Computed values

Crystal; Space group; System; Method; net spin moment [μB/atom]
cubic VPtSi; F-43m, no. 216; -; DFT (LDA); 0.32
PdCrO2; C2/m; -1.5% uniaxial strain along [010]; DFT (LDA); 0.00
tetragonal Hf4FeSb2; I4/mcm, no. 140; -; DFT-PBE; 0.08
orthorhombic Na4MnAuO5; Cmcm, no. 63; -; DFT-r2SCAN; 0.36